Within r2SCAN+rVV10, N$_{2}$O adsorbed on the bare (111) facet of Cu (intact molecule, surface coverage 1.14 nm^-2) (remark: at best metastable, as a reacted form is lower in r2SCAN+rVV10) is found to have a net Bader charge of the adsorbate of -0.05 e and a change in surface work function due to the adsorbate of -0.16 eV.

Within r2SCAN+rVV10, TiI4 adsorbed on bare TiN(100) (coverage 0.86 per nm², intact) is found to have a deformation energy of the surface of 1.05 eV, a ΔE$_{def}$ of the adsorbate of 2.84 eV, an interaction energy of the strained adsorbate and surface in the distortion/interaction analysis of -8.36 eV, a nonlocal dispersion contribution to the adsorption energy of -0.96 eV, a change in zero-point energy upon adsorption of 0.02 eV and a highest harmonic vibrational frequency of the adsorbate of 528 cm^-1.

the gas-phase oxidative addition RhCp + CH4 → RhH(CH3)Cp was studied in ωB97M-V//ωB97X-D3(BJ) (remark: this method missed its lab check on activation energies; DFT didn't confirm the whole path; part of the path wasn't followed, so the barrier may be higher), where its ΔH$_{TS}$ (T = 298 K, triplet, step 2/2, rel. to separated reactants) equals 34.3 kJ mol⁻¹.

the Σ5 (310)[001] symmetric tilt coincidence-site-lattice boundary in CsCl-type IrAl with Ru occupying the Al site (solute coverage of one atom per 0.85 nm²) was studied in DFT (r2SCAN) (remark: not checked against measurements), where its effect of solute on work of separation, per solute atom, Rice-Wang (positive = cohesion-enhancing, negative = embrittling), ground-state solute site on either fracture surface equals 0.80 eV, its ΔW$_{sep}$ (solute at its lowest-energy fracture-surface site) equals 0.15 J m-2 and its solute segregation energy to the free surface of IrAl, substitutional bulk reference, most favourable site on either fracture surface (negative favours segregation) equals -0.83 eV.